| crystal | method | remark | result |
|---|---|---|---|
| CH₂C(C)C(C)CH₂O* on Ru(0001) | RPBE//rev-vdW-DF2 | the same calculation in rev-vdW-DF2 missed its lab check | formation energy referenced to gas-phase CH₄, H₂O and H₂ 8.51 eV |
| CH₃CH₂C* on Mo(110) | rev-vdW-DF2 | this method missed its lab check | formation energy w.r.t. CH₄(g) + H₂(g) 1.23 eV |